Calculated properties

optB88-vdW//r2SCAN+rVV10 run on amorphous SiO2 with 4.1 OH per nm², MoCl5 adsorbed on a full inhibitor layer of benzotriazole (bound by benzotriazole + OH* → C6H4N3* + H2O; 2.1 per nm²), 1.45 nm² cell (remark: not checked against measurements; one patch of a glass that a learned potential made; the slab has a lower form) finished: molecular adsorption energy (negative if bound) = -1.05 eV
r2SCAN+rVV10 run on amorphous Al2O3 with 7.2 OH/nm², MoO2Cl2 adsorbed on a full inhibitor layer of benzenethiol (bound by PhSH + OH* → C6H5S* + H2O; 2.7 per nm²), less one molecule per cell,, cell footprint 1.11 nm² (remark: not checked against measurements; one patch of a glass that a learned potential made; the slab has a lower form) finished: molecular adsorption energy (negative if bound) = -1.34 eV
r2SCAN+rVV10 run on bare Ru(0001), tetrakis(tert-butoxo)hafnium adsorbed on a full inhibitor layer of ethanol (bound by EtOH → C2H5O* + ½ H2; 5.7 per nm²), less one molecule per cell,, 1.57 nm² cell (remark: not checked against measurements) finished: molecular adsorption energy (negative if bound) = -0.91 eV
HSE06-D3(BJ)//r2SCAN+rVV10 run on amorphous Si3N4 with 4.3 NH2 and 4.3 NH per nm², MoO2Cl2 adsorbed on a full inhibitor layer of benzotriazole (bound by benzotriazole + NH2* → C6H4N3* + NH3; 3.4 per nm²), less one molecule per cell,, 1.16 nm² cell (remark: not checked against measurements; one patch of a glass that a learned potential made; the slab has a lower form) finished: molecular adsorption energy (negative if bound) = -1.40 eV
rev-vdW-DF2//r2SCAN+rVV10 run on pristine W(110), MoCl5 adsorbed on a full inhibitor layer of 1,2-ethanedithiol (bound by ethanedithiol → C2H4* + 2 S* + H2; 2.0 per nm²), cell footprint 1.48 nm² (remark: not checked against measurements) finished: molecular adsorption energy (negative if bound) = -1.13 eV
r2SCAN+rVV10 run on TiN(100) (clean surface), TiCl4 adsorbed, cell footprint 1.16 nm² (remark: not checked against measurements) finished: molecular adsorption energy (negative if bound) = -4.39 eV
r2SCAN+rVV10 run on bare Mo(110), phenol adsorbed, 1.12 nm² cell finished: molecular adsorption energy (negative if bound) = -3.00 eV
HSE06-D3(BJ)//r2SCAN+rVV10 run on amorphous HfO2 with 6.7 OH/nm², tricarbonyl(2,3-dimethylbutadiene)ruthenium adsorbed, cell footprint 1.19 nm² (remark: not checked against measurements; one patch of a glass that a learned potential made) finished: molecular adsorption energy (negative if bound) = -1.31 eV